First-principles data

According to PBEsol, at 300 K with vibrations, AlCuLi (space group P-62m) has a vibrationally corrected PBEsol equilibrium volume at 300 K of 13.46 Å^3/atom.
At the HSE06+D3 level, GaHF2 (space group I4mm) shows a ΔHf of -1.7 eV per atom.